First-principles data

| Compound | Space group | Theory | Remark | Result |
|---|---|---|---|---|
| SrCo2O3 | Cmmm | HSE06 | doubtful: the cell isn't fully relaxed | max. atomic spin moment m_s 2.605 μ_B |
| LaPt4Zn | F-43m | PBEsol | - | formation enthalpy -0.75 eV atom⁻¹ |